Relaxed structures from a DFT study of a free-standing (100) film of 8 cation layers cut from rock salt (Fm-3m) GaN; 2×2 cell, with 3 H2O taken up on each face per 36 Å² cell

They can include metastable forms, forms that only their symmetry keeps from distorting, and reference structures, such as a clean host or a free molecule. Many lattices were held, and may come from another functional. Learned potentials proposed many of the starting structures, and made any amorphous part.

A film (32 Ga, 12 H, 32 N and 6 O atoms), relaxed in r2SCAN+rVV10:
82
Lattice="5.9648 0 0 0 5.9648 0 0 0 38.2" pbc="T T F"
H 0.764 0.975 7.025
H 0.164 3.6 7.111
H 2.285 5.041 7.064
H 3.755 4.283 7.249
H 2.343 3.424 7.31
O 1.192 1.743 7.421
O 5.808 4.48 7.36
N 2.779 4.31 7.57
H 4.164 0.089 8.313
Ga 5.864 4.666 9.204
Ga 1.257 1.665 9.271
N 4.313 5.885 9.309
O 2.807 2.667 9.705
Ga 2.852 4.652 9.783
N 1.268 5.801 9.947
N 5.866 2.871 9.987
Ga 4.327 1.669 10.126
N 2.999 4.611 11.859
Ga 1.368 5.737 11.928
N 4.401 1.592 12.049
Ga 0.009 2.8 11.974
N 1.39 1.624 12.602
Ga 2.995 2.788 12.621
N 0.015 4.604 12.728
Ga 4.331 5.72 12.731
Ga 1.351 1.706 14.563
N 2.992 2.821 14.585
Ga 5.955 4.7 14.719
N 4.323 5.777 14.728
N 1.402 5.899 15.344
N 0 2.825 15.44
Ga 2.902 4.587 15.355
Ga 4.313 1.678 15.458
Ga 1.972 0.251 17.247
N 3.677 1.352 17.296
Ga 0.656 3.164 17.276
N 2.352 4.246 17.27
Ga 4.951 0.248 18.23
N 0.693 1.346 18.183
Ga 3.639 3.169 18.209
N 5.337 4.247 18.215
Ga 1.327 1.677 20.015
N 2.971 2.833 20.041
Ga 5.882 4.594 20.137
N 4.374 5.894 20.135
Ga 2.962 4.702 20.782
N 1.336 5.792 20.776
Ga 4.316 1.704 20.906
N 0 2.812 20.878
Ga 0.003 2.768 22.828
N 2.975 4.607 22.781
Ga 1.346 5.747 22.779
N 4.341 1.626 22.861
N 1.368 1.612 23.526
Ga 2.97 2.788 23.54
N 5.952 4.594 23.542
Ga 4.335 5.752 23.553
Ga 1.344 1.709 25.499
N 2.974 2.85 25.51
Ga 5.96 4.652 25.527
N 4.365 5.831 25.535
N 1.398 5.833 26.145
Ga 2.993 4.663 26.218
Ga 4.346 1.703 26.254
N 5.963 2.839 26.32
Ga 1.332 5.76 28.067
N 4.246 1.635 28.236
N 2.885 4.58 28.206
Ga 5.823 2.792 28.402
O 5.781 4.77 28.505
N 1.322 1.559 28.864
Ga 4.233 5.78 28.933
Ga 2.875 2.776 28.971
H 1.177 1.395 29.861
N 5.746 3.11 30.622
O 2.811 2.954 30.816
O 4.172 5.708 30.782
H 0.758 3.143 30.942
H 5.305 3.991 30.89
H 5.26 2.372 31.123
H 3.131 3.832 31.074
H 3.727 0.502 31.175

A film (32 Ga, 12 H, 32 N and 6 O atoms), relaxed in r2SCAN+rVV10:
82
Lattice="5.9648 0 0 0 5.9648 0 0 0 38.6" pbc="T T F"
H 2.839 5.241 7.012
H 0.823 1.898 7.242
H 2.856 3.601 7.245
O 1.617 1.521 7.631
H 0.696 4.031 7.558
N 3.211 4.49 7.585
H 5.078 4.625 7.62
H 0.471 5.647 7.652
N 0.095 4.745 7.954
Ga 2.976 4.745 9.44
Ga 1.602 1.73 9.484
O 0.031 2.736 9.822
O 4.476 5.892 9.844
Ga 0.033 4.743 10.063
N 2.961 2.909 10.208
N 1.626 5.893 10.219
Ga 4.522 1.743 10.362
N 5.908 4.653 12.118
Ga 2.903 2.832 12.221
Ga 1.554 5.795 12.185
N 4.513 1.693 12.29
N 1.542 1.654 12.915
Ga 5.919 2.859 12.927
N 2.917 4.643 12.93
Ga 4.546 5.794 12.913
Ga 1.611 1.717 14.888
N 0.029 2.939 14.891
Ga 2.895 4.702 14.898
N 4.493 5.901 14.881
N 3.038 2.811 15.627
N 1.475 5.8 15.634
Ga 4.73 1.714 15.68
Ga 5.748 4.699 15.703
Ga 1.5 0.269 17.534
N 5.788 1.404 17.483
Ga 3.008 3.247 17.53
N 4.681 4.388 17.489
Ga 4.54 0.192 18.337
N 2.899 1.377 18.302
Ga 5.931 3.171 18.334
N 1.607 4.356 18.299
N 4.589 0.118 20.3
Ga 2.948 1.304 20.265
N 5.881 3.098 20.296
Ga 1.557 4.283 20.262
N 1.697 0.087 21.109
Ga 0.024 1.228 21.069
N 2.804 3.07 21.117
Ga 4.482 4.206 21.065
Ga 1.745 2.761 22.919
Ga 2.764 5.74 22.896
N 0.053 1.664 22.972
N 4.455 4.639 22.965
N 3.009 1.535 23.708
Ga 4.591 2.758 23.711
N 1.508 4.539 23.717
Ga 5.875 5.738 23.701
Ga 2.933 1.616 25.672
N 4.521 2.82 25.684
Ga 1.561 4.645 25.685
N 5.897 5.796 25.669
N 1.527 2.781 26.309
Ga 5.882 1.643 26.378
Ga 4.533 4.645 26.414
N 2.923 5.787 26.48
Ga 1.535 2.732 28.237
N 5.939 1.566 28.391
N 4.604 4.547 28.379
Ga 3.011 5.697 28.536
O 3.009 1.738 28.777
O 1.488 4.547 28.754
Ga 4.58 2.745 29.115
Ga 5.954 5.694 29.159
N 3.073 5.692 30.645
H 3.447 4.788 30.946
H 3.676 0.439 31.042
O 4.593 2.955 30.967
H 2.091 5.814 30.979
N 0.225 5.95 31.014
H 5.835 0.876 31.353
H 3.802 2.569 31.356
H 5.817 5.2 31.588

A film (32 Ga, 12 H, 32 N and 6 O atoms), relaxed in r2SCAN+rVV10:
82
Lattice="5.9648 0 0 0 5.9648 0 0 0 38.6" pbc="T T F"
H 2.93 5.134 6.981
H 1.81 2.208 7.191
H 3.474 3.593 7.286
H 0.811 4.263 7.539
H 5.128 4.643 7.547
N 2.857 4.333 7.601
O 1.715 1.376 7.67
H 0.335 5.81 7.687
N 0.076 4.851 7.939
Ga 1.616 1.719 9.481
Ga 2.951 4.73 9.457
O 0.029 2.739 9.788
O 4.445 5.88 9.844
Ga 0.009 4.738 10.061
N 2.961 2.902 10.229
N 1.601 5.879 10.222
Ga 4.527 1.74 10.358
N 5.895 4.636 12.117
Ga 2.902 2.814 12.231
Ga 1.543 5.777 12.186
N 4.516 1.676 12.285
N 1.538 1.636 12.922
Ga 5.915 2.847 12.929
N 2.908 4.628 12.939
Ga 4.539 5.781 12.917
Ga 1.595 1.699 14.894
N 0.016 2.928 14.89
Ga 2.893 4.687 14.906
N 4.489 5.89 14.882
N 3.024 2.788 15.638
N 1.471 5.778 15.647
Ga 4.723 1.7 15.687
Ga 5.737 4.684 15.713
Ga 1.52 0.238 17.542
N 5.819 1.413 17.467
Ga 2.963 3.214 17.536
N 4.625 4.396 17.475
N 2.97 1.28 18.317
N 1.512 4.257 18.313
Ga 4.677 0.166 18.39
Ga 5.768 3.144 18.389
Ga 2.986 1.718 20.211
N 4.672 2.854 20.167
Ga 1.5 4.698 20.208
N 5.783 5.84 20.169
Ga 5.938 1.649 21.017
N 1.607 2.832 20.998
Ga 4.516 4.627 21.009
N 2.884 5.812 20.984
N 5.925 1.585 22.986
Ga 1.584 2.745 22.97
N 4.522 4.559 22.975
Ga 2.902 5.724 22.95
N 2.94 1.569 23.696
Ga 4.544 2.735 23.713
N 1.551 4.572 23.703
Ga 5.895 5.714 23.7
Ga 2.913 1.627 25.672
N 4.504 2.814 25.689
Ga 1.558 4.657 25.684
N 5.889 5.787 25.671
N 1.512 2.793 26.309
Ga 5.869 1.639 26.373
Ga 4.523 4.643 26.417
N 2.915 5.798 26.477
Ga 1.532 2.726 28.238
N 5.935 1.56 28.374
N 4.574 4.549 28.381
Ga 2.985 5.694 28.535
O 1.455 4.552 28.75
O 3.001 1.727 28.805
Ga 4.588 2.744 29.12
Ga 5.925 5.697 29.144
N 3.049 5.58 30.657
O 4.683 3.081 30.932
H 3.297 4.618 30.908
N 5.829 0.123 31.002
H 3.792 0.193 31.058
H 2.138 5.798 31.052
H 0.479 0.863 31.321
H 4.779 2.248 31.409
H 5.902 5.285 31.619

A film (32 Ga, 12 H, 32 N and 6 O atoms), relaxed in r2SCAN+rVV10:
82
Lattice="5.9648 0 0 0 5.9648 0 0 0 33.9" pbc="T T F"
H 1.851 5.069 7.019
H 4.007 0.758 7.195
H 5.336 1.65 7.155
H 1.809 3.45 7.174
H 0.347 4.322 7.289
N 4.39 1.64 7.533
H 4.269 3.416 7.475
N 1.369 4.31 7.49
O 4.495 4.364 7.646
Ga 4.489 1.468 9.443
Ga 1.505 4.525 9.511
Ga 4.474 4.7 9.456
N 0.062 0.005 9.679
N 2.927 0.022 9.673
O 0.116 2.887 9.664
O 2.829 2.93 9.681
Ga 1.493 1.419 9.756
N 4.471 4.43 11.55
N 4.469 1.53 11.621
Ga 2.992 2.992 11.7
Ga 5.948 2.988 11.694
N 1.483 4.427 11.72
Ga 5.952 5.945 11.69
Ga 2.997 5.951 11.689
N 1.485 1.506 11.77
Ga 1.488 1.486 13.793
Ga 4.469 1.489 13.785
N 3.006 2.98 13.824
N 5.934 2.981 13.833
Ga 1.487 4.462 13.781
Ga 4.469 4.465 13.839
N 3.007 5.949 13.768
N 5.93 5.951 13.778
N 1.492 1.47 15.884
N 4.461 1.468 15.928
Ga 2.978 2.975 15.908
Ga 5.959 2.975 15.905
N 1.492 4.481 15.882
N 4.461 4.479 15.927
Ga 2.978 5.957 15.901
Ga 5.959 5.957 15.912
Ga 1.485 1.48 18.018
Ga 4.467 1.48 18.01
N 0.003 2.98 17.977
N 2.967 2.982 18.011
Ga 1.485 4.466 18.008
Ga 4.467 4.467 18.01
N 0.004 5.947 18.014
N 2.969 5.948 18.049
N 1.462 1.497 20.101
N 4.489 1.499 20.089
Ga 2.974 2.968 20.141
Ga 5.958 2.97 20.076
N 1.46 4.443 20.147
N 4.491 4.446 20.133
Ga 2.974 5.957 20.125
Ga 5.958 5.96 20.134
N 2.979 0.008 22.145
Ga 1.468 1.495 22.218
Ga 4.482 1.491 22.223
N 2.98 2.931 22.222
Ga 1.462 4.459 22.229
Ga 4.479 4.453 22.23
N 5.958 0.03 22.268
N 5.956 2.935 22.377
O 1.625 1.421 24.237
N 1.53 4.5 24.246
N 4.406 4.482 24.242
Ga 2.972 5.888 24.162
O 4.358 1.379 24.254
Ga 2.956 3.035 24.391
Ga 5.951 3.205 24.46
Ga 5.941 5.94 24.5
O 5.93 2.869 26.27
N 0.078 0.146 26.41
H 0.196 1.924 26.448
N 3.09 2.807 26.409
H 4.111 2.82 26.614
H 2.651 1.945 26.72
H 0.459 5.228 26.748
H 5.099 0.162 26.792
H 2.605 3.564 26.881
